DFT results

compound	symmetry	method	result
CsK2	P6_3/mmc, #194	r2SCAN	net spin moment 0.0 μB per atom
KCaBi	P4/nmm	r2SCAN with spin-orbit coupling	E_inv (r2SCAN, negative for inverted bands) 1.17 eV
NaB3O5	I-42d	r2SCAN+rVV10	computed electronic band gap 5.6 eV
thallous borohydride	Pnma, #62	r2SCAN	volume per atom 13 Å³/atom